First-principles data

| Crystal | Space group | System | Theory | Remark | Result | expt. |
|---|---|---|---|---|---|---|
| chalcopyrite Ga2PAs(110) slab | I-42d, No. 122 | 13.7 Å thin film | HSE06@PBE | - | calculated min. direct gap 1.907 eV | GaP0.5As0.5 (alloy, F-43m): smallest direct gap = 2.04 eV (polycrystal, 1e+17 carriers per cm³, 300 K, electroreflectance) |
| HfTa2C3 | I4/mmm | - | MACE-MPA-0 (machine-learned potential) | - | elastic modulus C44 206.8 GPa; ν_H 0.225; v_L (polycrystal) 6.872 km s⁻¹; v_t (polycrystal) 4.093 km s⁻¹; θ_D from elastic constants 596.4 K | - |
| rutile SnO2 | P42/mnm | neutral Li interstitial, 24-atom cell, Sn-rich | DFT-LDA | doubtful: it includes the strain energy of another functional's geometry | ΔE_f -1.6 eV | - |
| ThNiIn | P31m | Mg substituting for In, 1 in 9 | DFT (PBEsol) | - | substitutional energy 0.7 eV | - |
| rhodium(III) sulfide(0001) slab | R-3c, No. 167 | 5.3 Å thin film | DFT (PBEsol) | doubtful: it includes the strain energy of another functional's geometry | specific surface energy 1.2 J/m2 | - |
| alpha-tantalum hemicarbide | - | - | MACE-MPA-0 (machine-learned potential) | - | formation energy -0.6 eV per atom | formation enthalpy = -48.5 kcal/mol (298 K) |
| A15 Nb3Ge | Pm-3n | - | DFT (PBE) | doubtful | electronic density of states near the Fermi level (within about 0.4 eV) 1.054 states/eV per atom | - |
| rock-salt RbF | Fm-3m | (001) surface, 11.5 Å film | DFT (r2SCAN) | - | electron affinity χ 0.4 eV | - |
| Al2Ga4PN5 | P1, No. 1 | - | HSE06@PBE | - | calculated energy gap 2.5 eV | - |
| GeSiS4 | I-4 | B substituting for Ge, 1 in 5 | DFT (PBE) | - | substitutional energy 1.4 eV | - |
| PdSeS | P2_1/c, No. 14 | - | DFT (PBEsol) | - | a 5.670 Å; length of lattice vector b 7.682 Å; c lattice constant 5.575 Å | - |
| MoSSe | Pm, No. 6 | - | PBE+D3(BJ) | - | mean atomic volume 18 Å³/atom | - |
| 3C-aluminum nitride(110) slab | - | 9.3 Å thin film | RPBE | - | specific surface energy 2.3 J/m2 | - |
| CdHgSSe | R3m, No. 160 | - | DFT-LDA | - | mean atomic volume 26 Å³/atom | - |
| Ag3In | Cmmm | neutral Ag-on-In antisite, under +0.5% of biaxial strain in the (110) plane, 32-atom cell | DFT (PBE) | - | electronic density of states near the Fermi level (within about 0.4 eV) 0.284 states/eV per atom | - |
| InAlO3 | C2/m | (100) surface, 12.6 Å film | PBE0@PBE | - | calculated energy gap 4.8 eV | - |
| Ga5As4Sb(11-20) slab | R3m, No. 160 | 4.1 Å thin film | DFT (PBEsol) | - | avg. NN distance r_NN 2.423 Å; extent of the slab's atomic coordinates along the surface normal 3.004 Å; shortest interatomic contact 2.396 Å | - |
| hexagonal diamond silicon(11-20) slab | P6_3/mmc, No. 194 | 5.7 Å thick hydrogen-passivated film | DFT (PBE) | - | ionization energy 5.2 eV | - |
| Sn2GeSiO8 | P2/m, No. 10 | V_{Sn}×, 48-atom supercell | HSEsol | doubtful | net magnetic moment of the simulation cell (spin only) 4 μB | - |
| B3Al3P5As | Pmm2, No. 25 | - | DFT (PBE) | - | a 3.539 Å; length of lattice vector b 10.57 Å; c lattice constant 5.275 Å | - |
| ZnPtAs2(11-20) slab | R3m, No. 160 | 4.0 Å thin film | DFT (PBEsol) | - | calculated energy gap 0.3 eV | - |
| Fe8CoNi7 | P2/m | - | DFT (PBEsol) | - | formation energy 0.0 eV per atom | - |
| Fe3MnPtNi | P4mm | (110) surface, 5.4 Å film | DFT (PBEsol) | - | calculated energy gap 0.0 eV | - |
| Ga2In3As5 | R3m | (11-20) surface, 6.3 Å film | DFT (PBEsol) | - | specific surface energy 0.6 J/m2 | - |
| SnPtTe4(100) slab | C2/m, No. 12 | 16.4 Å thin film | DFT (PBEsol) | - | avg. NN distance r_NN 2.749 Å; extent of the slab's atomic coordinates along the surface normal 14.11 Å; shortest interatomic contact 2.685 Å | - |
| Ba2LaTaO6 | R-3, No. 148 | V_{Ba}×, 40-atom supercell | DFT (PBEsol) | - | average outward displacement of the defect's nearest neighbors 0.373 Å; maximum atomic displacement in the host lattice 0.375 Å | - |
| TiFe3Co2 | Cmmm | - | DFT (PBE) | doubtful | electronic density of states near the Fermi level (within about 0.2 eV) 0.728 states/eV per atom; spin polarization ratio near the Fermi energy -34.57 %; largest on-site spin moment 2.477 μB | - |
| scandium oxide | Pbcn, No. 60 | - | DFT (PBE) | doubtful | harmonic average of the effective mass of holes over crystal directions 1.385 mₑ | - |
| Hf3TiN2 | Amm2, No. 38 | - | PET-OMat-S (machine-learned potential) | - | lowest Γ-point phonon frequency excluding acoustic modes (imaginary reported as negative) 56.06 1/cm | - |
| Pb4SSeTe2 | Pmm2 | neutral Pb vacancy (site 3 of 4), 32-atom cell, from the pure elements | DFT (r2SCAN) | - | ΔE_f 2.4 eV | - |
| PbSn4SeTe4 | I4/mmm | - | DFT (PBE) | - | bulk elastic modulus 45 GPa | - |
| MnB2 | P6/mmm | (11-20) surface, 4.5 Å film | DFT (PBE) | not the ground state | avg. NN distance r_NN 1.877 Å; extent of the slab's atomic coordinates along the surface normal 3.057 Å; shortest interatomic contact 1.685 Å | - |